DFT results

## CO(ads) → C(ads) + O(ads) on Mo(111)
optB88-vdW//rev-vdW-DF2 results
remark: the same calculation in rev-vdW-DF2 missed its lab check
transition-state energy relative to the adsorbed reactant: 0.64 eV
transition-state energy relative to the gas-phase reactant: -1.27 eV

## a-Si3N4 slab terminated by NH2 (4.3 nm⁻²) and NH (4.3 nm⁻²), reaction [C4H10O3Si]H* + Ru(EtCp)2 → [C4H10O3Si]Ru(EtCp)* + EtCpH (Ru(EtCp)2 = bis(ethylcyclopentadienyl)ruthenium) at a full inhibitor layer of butyltrihydroxysilane (bound by Si(nBu)(OH)3 + NH2* → SiC4H11O3* + NH3; 3.4 per nm²), surface cell area 1.16 nm², p = 10 Pa
transition-state theory on r2SCAN+rVV10 results
remark: not checked against measurements; its edge-sharing tetrahedra may be unusually reactive; one patch of a glass that a learned potential made; the slab has a lower form; with estimated vibrations
Arrhenius activation energy of the reaction from the adsorbed state at 250 °C: 2.98 eV
log10 of the attempt frequency for reaction from the adsorbed state in s⁻¹ at 250 °C: 12.9
log10(k/s⁻¹) from the adsorbed state at 250 °C: -15.7
log10(k_−1/s⁻¹) for the reverse step at 250 °C: 6.6
activation energy from the local Arrhenius slope for gaseous product desorption at 250 °C: 0.85 eV
log10 of the prefactor of desorption of the gaseous product in s⁻¹ at 250 °C: 15.9